Calculated properties

According to r2SCAN, orthorhombic Ba3SnS4 [Pmm2] (at 6 GPa) has a density of 5.061 g/cm³, a mean distance to the nearest neighbour of 2.850 Å, a shortest distance from Sn to its first shell of neighbours of 2.574 Å, a longest distance from Sn to its first shell of neighbours of 2.711 Å and a change in volume of -13.92 %.